Computed values

## ordered Ba2Zr0.5Ti0.5SnO6 (I4/mmm)
HSE06 results
remark: doubtful: it includes the strain energy of another functional's geometry
ΔE_mix vs. P4/mmm Ba2TiSnO6 and P4/mmm Ba2ZrSnO6: -2.434 meV atom⁻¹